According to HSE06, UCoGa5 (P4/mmm) (remark: without LO-TO splitting) has a top zone-centre optical mode of 265 cm-1.

According to MACE-MPA-0+D3(BJ) (machine-learned potential), BeCuGaS3 (Cc) (remark: without LO-TO splitting) has a top zone-centre optical mode of 545 cm-1.

At the MACE-MPA-0 (machine-learned potential) level, LaY2RhPd2Ge3 (Amm2) (remark: without LO-TO splitting) shows a top zone-centre optical mode of 193 cm-1.

According to MACE-MPA-0 (machine-learned potential), Pb2Lu2O5 (P4/mmm) (remark: without LO-TO splitting) has a top zone-centre optical mode of 704 cm-1.